Computed values

- PtRhTe2 (Amm2): DFT-r2SCAN electrons per atom (filled shells, Pt 5d) 9.0, band centre from the Fermi level (filled shells, Pt 5d) -3.51 eV, electrons per atom (filled shells, Rh 4d) 8.4, band centre from the Fermi level (filled shells, Rh 4d) -2.23 eV, electrons per atom (filled shells, Te 5s) 1.8, band centre from the Fermi level (filled shells, Te 5s) -12.14 eV
- Th(CO3)2 (C2/c): DFT-r2SCAN electrons per atom (filled shells, O 2p) 4.6, band centre from the valence band top (filled shells, O 2p) -2.97 eV
- Fe₂CuGa (No. 123): DFT-r2SCAN electrons per atom (filled shells, Ga 4p) 2.7, band centre from the Fermi level (filled shells, Ga 4p) -4.04 eV
- Au₂PdGa (No. 123): DFT-r2SCAN electrons per atom (filled shells, Au 5d) 9.7, band centre from the Fermi level (filled shells, Au 5d) -5.04 eV, electrons per atom (filled shells, Pd 4d) 9.4, band centre from the Fermi level (filled shells, Pd 4d) -3.10 eV, electrons per atom (filled shells, Ga 4s) 1.4, band centre from the Fermi level (filled shells, Ga 4s) -6.85 eV
- FrCuCrTe₃ (No. 11): r2SCAN+rVV10 electrons per atom (filled shells, Cu 3d) 9.8, band centre from the Fermi level (filled shells, Cu 3d) -2.56 eV, electrons per atom (filled shells, Cr 3d) 4.9, band centre from the Fermi level (filled shells, Cr 3d) -1.98 eV, electrons per atom (filled shells, Te 5s) 1.8, band centre from the Fermi level (filled shells, Te 5s) -11.04 eV
- Mg4Ir2GaSi (P-6m2): DFT-r2SCAN electrons per atom (filled shells, Ir 5d) 8.4, band centre from the Fermi level (filled shells, Ir 5d) -2.78 eV, electrons per atom (filled shells, Ga 4s) 1.4, band centre from the Fermi level (filled shells, Ga 4s) -6.89 eV, electrons per atom (filled shells, Ga 4p) 2.8, band centre from the Fermi level (filled shells, Ga 4p) -3.27 eV
- Sr₂Ni₄GeP₃ (No. 115): DFT-r2SCAN electrons per atom (filled shells, P 3p) 4.1, band centre from the Fermi level (filled shells, P 3p) -4.00 eV
- Ti₅Ta₄W₂ (No. 2): DFT-r2SCAN electrons per atom (filled shells, Ti 3d) 2.9, band centre from the Fermi level (filled shells, Ti 3d) -1.20 eV, electrons per atom (filled shells, Ta 5d) 4.1, band centre from the Fermi level (filled shells, Ta 5d) -1.86 eV, electrons per atom (filled shells, W 5d) 5.1, band centre from the Fermi level (filled shells, W 5d) -2.01 eV
- Co5(TeO3)4Br2 (C2/c): r2SCAN+U+rVV10 electrons per atom (filled shells, Co 3d) 7.2, band centre from the valence band top (filled shells, Co 3d) -2.69 eV, electrons per atom (filled shells, Te 5s) 1.4, band centre from the valence band top (filled shells, Te 5s) -8.75 eV, electrons per atom (filled shells, Te 5p) 1.9, band centre from the valence band top (filled shells, Te 5p) -4.67 eV
- La₆Au₂N (No. 14): DFT-r2SCAN electrons per atom (filled shells, N 2p) 3.9, band centre from the Fermi level (filled shells, N 2p) -3.32 eV
- ScHf₃V₈ (No. 8): DFT-r2SCAN electrons per atom (filled shells, Sc 3d) 1.8, band centre from the Fermi level (filled shells, Sc 3d) -1.22 eV, electrons per atom (filled shells, Hf 5d) 3.1, band centre from the Fermi level (filled shells, Hf 5d) -1.42 eV, electrons per atom (filled shells, V 3d) 4.0, band centre from the Fermi level (filled shells, V 3d) -1.25 eV
- CsKPbO₃ (No. 63): DFT-r2SCAN electrons per atom (filled shells, Pb 6p) 1.0, band centre from the valence band top (filled shells, Pb 6p) -2.42 eV, electrons per atom (filled shells, O 2p) 5.0, band centre from the valence band top (filled shells, O 2p) -1.10 eV